Calculated properties

Compound & System & Theory & Remark & (+3/+2) charge transition level above the VBM of amorphous In2O3 [eV] & (+2/+1) charge transition level above the VBM of amorphous In2O3 [eV] \\
\hline
Cu_In defect near the interface between amorphous HfO2 and the amorphous In2O3 beneath it & d_int = 3.2 Å (in a-In2O3, from interface #1) & HISS & one site in one model; includes a wider rearrangement of the stack; involves a charge at which the stack's own anions bond to each other & 1.39 & 1.60 \\